{"compound": "(101̄0) rhombohedral BiSc₂Se surface", "space_group": "No. 166", "system": "5.7 Å slab", "method": "PBEsol", "work function [eV]": 3.7}
{"compound": "Cu4Sn3Pb5", "space_group": "P-43m", "method": "r2SCAN+SOC", "remark": "doubtful", "density of states within about 0.4 eV of the Fermi level [states/eV per atom]": 0.535, "energy of mixing from CuSn2 and CuPb2 in the Fm-3m structure [meV/atom]": 22.93}
{"compound": "CaMgYZn", "space_group": "P4mm", "system": "(110) surface, 10.1 Å film", "method": "PBEsol", "surface energy [J/m2]": 0.9}
{"compound": "(100) orthorhombic NiSiV surface", "space_group": "No. 62", "system": "8.9 Å slab", "method": "PBEsol+SOC", "net moment [μB/atom]": 0.2}
{"compound": "orthorhombic Fe₃O₄", "space_group": "No. 38", "system": "Be_{Fe} center (site 1 of 2), site fraction 1/18", "method": "HSEsol", "net spin moment of the cell [μB]": 4, "largest spin moment on one atom [μB]": 4.108}
{"compound": "(001) tetragonal GeRuSi surface", "space_group": "No. 129", "system": "10.7 Å slab", "method": "rev-vdW-DF2", "remark": "doubtful", "density of states within about 0.2 eV of the Fermi level [states/eV per atom]": 0.325}
{"compound": "rhombohedral SeTe₂", "space_group": "No. 160", "system": "V_{Te}⁰ center (6-fold site), 48-atom simulation cell, Te-rich chemical potentials", "method": "rVV10", "defect formation energy [eV]": 0.7}
{"compound": "HfZrGa2", "space_group": "I41md", "system": "(110) surface, 4.1 Å film", "method": "PBEsol", "surface energy [J/m2]": 1.9}
{"compound": "(100) tetragonal Bi₂HgSn₂ surface", "space_group": "No. 127", "system": "8.6 Å slab", "method": "r2SCAN", "remark": "doubtful", "work function [eV]": 4.2}
{"compound": "trigonal HfTa₃V₈", "space_group": "No. 156", "system": "Ta_{V}⁰ center (site 3 of 4), pure-element reservoirs, 36-atom supercell", "method": "r2SCAN", "defect formation energy [eV]": 0.4}
{"compound": "orthorhombic AlIrO₄", "space_group": "No. 65", "method": "PBEsol", "lowest optical phonon at the zone centre (negative if imaginary) [cm⁻¹]": 165.5}
{"compound": "(001) monoclinic Al₂La₂Pd surface", "space_group": "No. 12", "system": "9.2 Å slab", "method": "HISS", "remark": "doubtful: it includes the strain energy of another functional's geometry", "surface energy [J/m2]": 1.1}
{"compound": "Mn2AsSb", "space_group": "P-6m2", "system": "(11-20) surface, 5.6 Å film", "method": "HSE06", "net moment [μB/atom]": 2.0}
{"compound": "trigonal O₂SrZn", "space_group": "No. 152", "system": "N_{O} center, site fraction 1/18", "method": "HSE06", "substitution energy [eV]": 5.0}
{"compound": "(010) monoclinic O₂Zr surface", "space_group": "No. 12", "system": "11.8 Å slab", "method": "PET-MAD-S 1.6 (machine-learned potential)", "surface energy [J/m2]": 1.5, "experiment": "O2Zr (amorphous): mean surface energy = 0.7 J/m² (surface enthalpy, derived from calorimetric data)"}
{"compound": "(100) tetragonal Cu₂Si₂Yb surface", "space_group": "No. 139", "system": "3.9 Å slab", "method": "r2SCAN+SOC", "remark": "doubtful: it includes the strain energy of another functional's geometry", "surface energy [J/m2]": 1.6}
{"compound": "Mo₂S₅SeTi", "system": "As_{S} center (site 1 of 5) in a sheet, site fraction 1/15", "method": "r2SCAN", "calculated widest gap near the Fermi level [eV]": 0.975, "calculated gap between filled and empty levels [eV]": 0.000}
{"compound": "monoclinic Fe₂O₇P₂", "space_group": "No. 12", "method": "HLE16", "net moment [μB/atom]": 0.7}
{"compound": "trigonal K₂Mg₂O₇Si₂", "space_group": "No. 162", "system": "V_{Si}⁰ center, supercell size: 39 atoms", "method": "DD-r2SCANH", "calculated gap between filled and empty levels [eV]": 0.000, "net spin moment of the cell [μB]": 4, "largest spin moment on one atom [μB]": 0.802}
{"compound": "Sn4Ge4Se7S5", "space_group": "P1", "method": "r2SCAN", "hole mass (harmonic mean over directions) [m_e]": 0.607}
{"compound": "C15 Co₂Y", "system": "Hf_{Y} center, site fraction 1/8", "method": "LDA", "remark": "doubtful: it includes the strain energy of another functional's geometry", "substitution energy [eV]": -0.5}
{"compound": "Ni3Ti-type Pt₃Ti", "method": "AM05", "density of states within about 0.4 eV of the Fermi level [states/eV per atom]": 0.579}
{"compound": "tetragonal AgHfTa", "space_group": "No. 129", "method": "PBEsol", "density of states within about 0.2 eV of the Fermi level [states/eV per atom]": 0.834, "shear modulus (Hill average) [GPa]": 62.40, "Young's modulus (Hill average) [GPa]": 164.6, "elastic constant C11 [GPa]": 207.1, "elastic constant C12 [GPa]": 121.5, "elastic constant C13 [GPa]": 126.3}
{"compound": "Au₄MgTi", "system": "film with its surfaces parallel to the (010) planes, approximately 9 Å in thickness, {001}-oriented with respect to the parent tetragonal axes", "method": "WC", "density of states within about 0.2 eV of the Fermi level [states/eV per atom]": 0.852}
{"compound": "Cu2SiS3", "space_group": "Cmc21", "system": "(100) surface, 5.4 Å film", "method": "HSE06", "surface energy [J/m2]": 0.2}
{"compound": "LaPdGaN", "space_group": "P4/nmm", "system": "neutral N vacancy, 32-atom cell, from the pure elements", "method": "HSE06", "remark": "doubtful: it includes the strain energy of another functional's geometry", "defect formation energy [eV]": 2.1}
{"compound": "monoclinic Cl₂Se₂Th", "space_group": "No. 12", "system": "nanosheet, 3-layer", "method": "HSE06+D3(BJ)", "mean electron mass [m_e]": 1.31}
{"compound": "(001) tetragonal CN₂Ti₃ surface", "space_group": "No. 129", "system": "12.7 Å slab", "method": "BEEF-vdW", "work function [eV]": 4.2}
{"compound": "tetragonal Ga₃NP₂", "space_group": "No. 119", "method": "r2SCAN", "median energy of the optical transitions [eV]": 5.237}
{"compound": "tetragonal GaGe₄Rh₃Y₂", "space_group": "No. 115", "system": "In_{Ga} center, site fraction 1/4", "method": "r2SCAN", "substitution energy [eV]": 0.3}
{"compound": "Ni5Cu7", "space_group": "C2/m", "system": "Pt substituting for Ni (next to 10 Cu and 2 Ni), 1 in 15", "method": "r2SCAN", "lattice constant a [Å]": 10.67, "lattice constant b [Å]": 3.535, "lattice constant c [Å]": 7.942, "mean distance from the doped site to its 12 nearest neighbours [Å]": 2.557, "change in volume per atom [%]": 1.848}
{"compound": "monoclinic As₃PSi₂Zn₂", "space_group": "No. 5", "method": "PBEsol", "bulk modulus [GPa]": 79}